Computed values

Task: estimate the hybrid DFT (HSE06) result for an As vacancy near the heterointerface of In0.5Al0.5As grown pseudomorphically on In0.5Ga0.5As(001) (3.7 Å from interface 1 on the In0.5Ga0.5As side, at a site with 2 Ga and 2 In nearest neighbours) (remark: one site in one model; one charge is only metastable; this method missed its lab check; includes rebonding).
Answer: Franck–Condon (vertical) charge transition level, +2 → +1, above the In0.5Ga0.5As valence band edge 0.12 eV, E_rel (q: +2 → +1, after the vertical transition) 0.70 eV and ΔQ (+2/+1) 8.1 amu^½ Å